{"formula": "slab model of the tetragonal HfO2 (100) surface (P42/nmc, free-standing, 3 cation layers)", "case": "Miller indices referred to a 3.6 × 3.6 × 5.2 Å cell, clean surface", "xc": "r²SCAN+rVV10", "remark": "not checked against measurements; the film left that phase as it relaxed, and what it became depends on the search", "mean bond length of O bound to 2 cations (at the face with the lower vacuum level) [Å]": 1.96, "mean Bader charge of O bound to 2 cations (at the face with the lower vacuum level) [e]": -1.24, "mean bond length of O bound to 3 cations (at the face with the lower vacuum level) [Å]": 2.11, "mean Bader charge of O bound to 3 cations (at the face with the lower vacuum level) [e]": -1.33}